PET-OMAD-S (machine-learned potential) run on As4BeGe2Hg (Aem2) finished: formation enthalpy = 0.0 eV atom⁻¹
MACE-MPA-0 (machine-learned potential) run on ordered MgCo5As1.5P0.5 (C2) finished: formation enthalpy = -0.2 eV atom⁻¹
RPA@r2SCAN run on Ni7Re (P-6m2) finished: formation enthalpy = 0.1 eV atom⁻¹
revTPSS run on In6Ga2N (Fm-3m) (remark: doubtful: it includes the strain energy of another functional's geometry) finished: formation enthalpy = 0.2 eV atom⁻¹
HSE06 run on Pd2Sn (P63/mmc) (remark: doubtful: it includes the strain energy of another functional's geometry) finished: formation enthalpy = -0.7 eV atom⁻¹
rev-vdW-DF2 run on ordered HfS1.5Te0.5 (P3m1) finished: formation enthalpy = -1.6 eV atom⁻¹
r2SCAN+rVV10 run on Co6CuNi3Ru6 (Fmm2) finished: formation enthalpy = 0.1 eV atom⁻¹
PBEsol run on AuGa4PdTi2 (Amm2) finished: formation enthalpy = -0.4 eV atom⁻¹
SevenNet-l3i5+D3(BJ) (machine-learned potential) run on Ag3Br5K2 (C2/m) finished: formation enthalpy = -1.1 eV atom⁻¹
LDA run on AlMg2 (P21/m) (remark: doubtful: it includes the strain energy of another functional's geometry) finished: formation enthalpy = 0.0 eV atom⁻¹
MACE-MPA-0 (machine-learned potential) run on NaKSe (Cmme) finished: formation enthalpy = -0.9 eV atom⁻¹
r2SCAN-L run on STeTi (R-3m) (remark: doubtful: it includes the strain energy of another functional's geometry) finished: formation enthalpy = -1.1 eV atom⁻¹